Compound  System  Theory  Remark  Shortest edge of the pseudocubic cell [Å]  Middle edge of the pseudocubic cell [Å]  Longest edge of the pseudocubic cell [Å]
polar orthorhombic (Pca21) Hf0.5Zr0.5O2 with Ce on 6.25% of the cation sites  clamped to the polar phase's (111) plane at -2% biaxial strain, in its own lowest orientation, one quasi-random Hf15Zr15Ce2O64 cell  r2SCAN  not checked against measurements  5.057  5.075  5.233